unsupported 12-cation-layer (011) slab cleaved from ferroelectric o-ZrO2 (Pca21), 3 adsorbed H2O per face in a 38 Å² cell, negative face given 1 H⁺ taken from the positive face, polar direction c / r2SCAN+rVV10 (remark: not checked against measurements) / mean Bader charge of H2O bound to no cations (at the polarization's negative face) 0.00 e